First-principles data

the reaction H2* → 2 H* on Mo(110) precovered with 1.7 PhMe per nm², 1.75 nm² cell by RPBE//rev-vdW-DF2 (remark: the search may have missed a lower arrangement of the layer; the clean surface's cell may differ in width) => ΔΔE_TS (covered − clean, each vs. gas phase) 0.05 eV
reaction Ti(C6H6)2* → Ti(cyclo[CCHCHCHCHCH])(C6H6)* + H* on Si-terminated C54-TiSi2(111) precovered with 7.7 CH3 per nm², 1.82 nm² cell by rev-vdW-DF2 (remark: this method missed its lab check on clean surfaces' barriers; the surface itself rearranges; the layer rearranges into a higher form than its reference, and a lower one may exist; the barrier may be too low, as DFT didn't follow the whole path; it binds differently on the clean surface) => ΔΔE_TS (covered − clean, each vs. gas phase) 2.26 eV
AlH(CH₃)₂* → Al(CH₃)₂* + H* on O-precovered, Al-terminated RuAl(100) (16.7 O/nm²), 1.07 nm² cell by RPBE//rev-vdW-DF2 (remark: the layer has a lower arrangement that the search missed; the surface itself rearranges; the layer rearranges into a lower form than its reference; only an estimate, as no saddle converged; it binds differently on the clean surface) => ΔΔE_TS (covered − clean, each vs. gas phase) -0.90 eV
surface AlH(CH₃)₂ splitting into AlH(CH₃) and CH₃, all adsorbed, on Al-terminated θ-CuAl₂(001) precovered with 2.2 hfac per nm², 1.83 nm² cell, hfac: hexafluoroacetylacetonate by rev-vdW-DF2 (remark: this method missed its lab check on clean surfaces' barriers; counts from the reactant's rearranged layer; the search may have missed a lower arrangement of the layer; the clean surface's cell may differ in width) => ΔΔE_TS (covered − clean, each vs. gas phase) 0.20 eV
reaction Ru(Me-amd)2(CO)2* → Ru(Me-amd)(CO)2* + Me-amd* on Ru(10-15) precovered with 17.7 Si per nm², 1.69 nm² cell, Me-amd: N,N'-dimethylacetamidinate by RPBE//rev-vdW-DF2 (remark: the surface itself rearranges; the layer is metastable; DFT didn't follow the whole path; it binds differently on the clean surface; the clean surface's cell may differ in width) => ΔΔE_TS (covered − clean, each vs. gas phase) 2.19 eV
reaction TiCpCl3* → TiCpCl2* + Cl* on Al-terminated γ-TiAl(110) precovered with 6.6 H per nm², 1.37 nm² cell by optB88-vdW//rev-vdW-DF2 (remark: the same calculation in rev-vdW-DF2 missed its lab check on clean surfaces' barriers; counts from the reactant's rearranged layer; the top may be too high, as its layer is in a higher form than the reactant's; it binds differently on the clean surface; the clean surface's value is doubtful) => ΔΔE_TS (covered − clean, each vs. gas phase) -0.91 eV
reaction IrF* → Ir* + F* on Si-terminated IrSi(011) (axes b < a < c) precovered with 5.1 F per nm², 1.57 nm² cell by RPBE//rev-vdW-DF2 (remark: the surface itself rearranges; the clean surface's value is doubtful) => ΔΔE_TS (covered − clean, each vs. gas phase) 0.54 eV
the reaction SiHCl3* → SiCl3* + H* on Si-terminated Mo3Si(110) precovered with 8.9 C per nm², 1.35 nm² cell by r2SCAN+rVV10//rev-vdW-DF2 (remark: the same calculation in rev-vdW-DF2 missed its lab check on clean surfaces' barriers; the surface itself rearranges; may include a further rebuilding of the surface; it binds differently on the clean surface; the clean surface's value is doubtful) => ΔΔE_TS (covered − clean, each vs. gas phase) 0.70 eV
dissociation of SiH₃CH₃* into CH₃* and SiH₃* on the Si-terminated NiSi₂(111) slab precovered by CH₂CHCH₂ at 5.2 per nm², 1.15 nm² cell by optB88-vdW//rev-vdW-DF2 (remark: the same calculation in rev-vdW-DF2 missed its lab check on clean surfaces' barriers; the layer has a lower arrangement that the search missed; the barrier may be too high, as the path starts above the reactants' lowest state; the layer rearranges into a higher form than its reference, and a lower one may exist; the search may have missed a lower arrangement of the layer; it binds differently on the clean surface) => ΔΔE_TS (covered − clean, each vs. gas phase) 1.78 eV
dissociation of adsorbed CH₃OH into adsorbed CH₃ and OH on Rh(211) with 1.7 cyclopentadienyl (Cp) per nm² already adsorbed, 1.78 nm² cell by r2SCAN+rVV10//rev-vdW-DF2 (remark: the same calculation in rev-vdW-DF2 missed its lab check on clean surfaces' barriers; the layer rearranges into a higher form than its reference, and a lower one may exist; the search may have missed a lower arrangement of the layer; the slab's lower magnetic state isn't used; the clean surface's cell may differ in width) => ΔΔE_TS (covered − clean, each vs. gas phase) 0.32 eV
the reaction SiH3N(CH3)2* → N(CH3)2* + SiH3* on Co/Si-terminated CoSi(100) precovered with 0.6 iPr-dad per nm², 1.56 nm² cell, iPr-dad: 1,4-diisopropyl-1,4-diazabutadiene by r2SCAN+rVV10//rev-vdW-DF2 (remark: the same calculation in rev-vdW-DF2 missed its lab check on clean surfaces' barriers; the energy of spin polarization is rev-vdW-DF2's; only an estimate, as no saddle converged; the slab's lower magnetic state isn't used; the clean surface's cell may differ in width) => ΔΔE_TS (covered − clean, each vs. gas phase) 0.29 eV
reaction SiH3N(CH3)2* → N(CH3)2* + SiH3* on Si-terminated MnP-type RhSi(011) (axes b < a < c) precovered with 10.1 F per nm², 1.58 nm² cell by optB88-vdW//rev-vdW-DF2 (remark: the same calculation in rev-vdW-DF2 missed its lab check on clean surfaces' barriers; the layer has a lower arrangement that the search missed; the barrier may be far too high, as the path may not begin at the reactant's lowest pose; the surface itself rearranges; counts from the reactant's rearranged layer; the top may be too high, as its layer is in a higher form than the reactant's; may include a further rebuilding of the surface; only an estimate, as no saddle converged; it binds differently on the clean surface; further bonds break past the saddle) => ΔΔE_TS (covered − clean, each vs. gas phase) 0.32 eV